crystal & space group & theory & ΔE$_{f}$ [eV atom⁻¹] \\
\hline
BaSr4Zn & P4/mmm & r2SCAN & -0.05 \\
MgPt2Cu & I4/mmm & r2SCAN & -0.55 \\
thallium barium iodide TlBaI$_{3}$ & R-3, #148 & r2SCAN+rVV10 & -1.46 \\
thallium thulium selenide TlTmSe$_{2}$ & R-3m, #166 & r2SCAN+rVV10 & -1.60 \\
manganese tantalum telluride Mn$_{2}$TaTe$_{6}$ & C2/m, #12 & r2SCAN+rVV10 & -0.38 \\
Sc4CO3 & Pm-3m & r2SCAN & -2.69 \\
calcium iridium germanide CaIrGe & P2$_{1}$/c, #14 & r2SCAN & -0.70 \\
intermetallic Ba$_{2}$Pt$_{4}$AgIn$_{3}$ & P-4m2, #115 & r2SCAN & -0.68 \\